Computed values

transition-state theory on optB88-vdW//r²SCAN+rVV10 gives the reaction Hf(MeCp)2Me(OMe) → C14H19HfO* + H* (by C-H scission; Hf(MeCp)2Me(OMe) = methoxo(methyl)bis(methylcyclopentadienyl)hafnium) on bare W(110) (1.13 nm² cell, gas at 10 Pa) (remark: r2SCAN+rVV10 missed its lab check on sticking probabilities; crowded by its periodic images; the adsorbed molecule has a nearly broken bond; with estimated vibrations) a log10 of the site-normalised net rate (s⁻¹) at 150 °C, parallel reactions not considered of 4.1, a log10 of the site-normalised net rate (s⁻¹) at 250 °C, parallel reactions not considered of 4.1, a log10 of the site-normalised net rate (s⁻¹) at 350 °C, parallel reactions not considered of 4.0 and a log10 of the site-normalised net rate (s⁻¹) at 450 °C, parallel reactions not considered of 4.0.
r²SCAN gives antipolar orthorhombic (Pbca) ZrO2 with Gd on 6.25% of the cation sites and compensating vacancies on 1.56% of the O sites (clamped to the polar phase's (001) plane at -1% biaxial strain, in its own lowest orientation, one quasi-random Zr30Gd2O63 cell) (remark: not checked against measurements) a shortest lattice parameter of the pseudocubic cell of 5.048 Å, a second-longest pseudocubic lattice parameter of 5.153 Å and a longest pseudocubic axis of 5.239 Å.
HSE06 gives the vacancy-Hf pair (VZn–HfIn) in InGaZnO4 (P2/m) (cation-ordered cell, minimum-energy defect configuration for every charge state) (remark: not checked against measurements) a lowest of the three principal elastic dipole components, charge -1, Fermi level pinned to the VBM (positive = lattice dilation) of -5.7 eV, an elastic dipole P_mid (intermediate eigenvalue, positive for outward expansion of the crystal), charge -1, E_F = VBM of -0.2 eV and a largest principal elastic dipole component, q = -1, Fermi level referenced to and set at the VBM (positive sign for lattice dilation) of 2.6 eV.
optB88-vdW//rev-vdW-DF2 gives AlHCp adsorbed on Al-terminated Al3Ti(110) (remark: the same calculation in rev-vdW-DF2 missed its lab check) a formation energy referenced to solid Al and gas-phase CH4 and H2 of 4.52 eV.
optB86b-vdW gives a bilayer of α-In2Se3 (fourfold side down) on α-In2Se3 (fourfold side up) midway between AcBbA BcCaB and AcBbA CaAbC stacking (under a vertical pressure of 8 GPa, sites lettered from the bottom, anions in capitals) (remark: not checked against measurements; a layer's own planes slip at some shifts, so it may keep its form only by symmetry; the stacking is a saddle in r2SCAN+rVV10 once the layers' own planes may shear; sensitive to the choice of valence shells) an energy (enthalpy) relative to AcBbA BcCaB stacking of 88.67 meV per unit cell and a vertical distance between the nearest atomic planes of adjacent layers of 2.452 Å.
r²SCAN gives Y2Rh3Ge (R-3m) (remark: not checked against measurements) an Y-s fraction of the projected DOS at the Fermi energy of 8 %, a PDOS_Y-p(E_F)/ΣPDOS(E_F) of 1 %, an Y d contribution to the projected density of states at the Fermi level of 29 %, a Rh-s fraction of the projected DOS at the Fermi energy of 3 %, a PDOS_Rh-p(E_F)/ΣPDOS(E_F) of 4 % and a Rh d contribution to the projected density of states at the Fermi level of 41 %.
r²SCAN+rVV10 predicts that HfCp2Me2 adsorbed on hydroxylated monoclinic ZrO2(-111), with 4.5 bridging OH per nm² (molecular adsorption, coverage 0.75 nm⁻²) (remark: a bond of the surface opens) has a shortest C_ads–Zr_surf bond distance of 2.84 Å and a maximum change in Hf–C bond length upon adsorption of -0.047 Å.
r²SCAN+rVV10 predicts that wurtzite-type AlN with scandium substituted on 33.3% of the cation sites ((0001) film, +3% biaxial strain, one Al32Sc16N48 SQS, single-domain) (remark: not checked against measurements; functionals disagree widely) has an out-of-plane d33,f of a substrate-clamped film of 26.72 pm/V.